TM gives tetragonal AlB4N5 [I-4m2, #119] an electron effective mass m* of 0.50 m_e.
r2SCAN gives monoclinic Ca4Cl5F3 [Pm, #6] an average nearest-neighbor distance around Cl (CN = 3) of 2.820 angstrom.
vdW-DF2 gives rhombohedral Sr2AsCl [R-3m, #166] a min. optical phonon freq. at Γ (imag. as negative) of 81.32 1/cm.
LDA predicts that hexagonal MgI2 [P63mc, #186] has a theoretical lowest direct band-gap energy E_dir of 3.463 eV.
PBEsol predicts that tetragonal CoLaP [I41md, #109] (-1.6% equibiaxial strain in (001)) has a volume per atom of 18 Å³/atom.
r2SCAN predicts that trigonal Ta2LuK3O8 [P-3m1, #164] has a density of 5.413 g/cc, an avg. NN distance r_NN of 2.043 angstrom, a cell length a of 6.046 angstrom, a lattice parameter c of 7.579 angstrom and an average distance from the Ta site to its 4 nearest neighbors of 1.852 angstrom.
r2SCAN+D3(BJ) predicts that Ag3SF [R3] (remark: doubtful) has an average ε_∞ of 6.499 and a direction-averaged n(0) of 2.549.
LDA gives cubic IrKCs2H6 [Fm-3m, #225] a min. optical phonon freq. at Γ (imag. as negative) of 71.62 1/cm.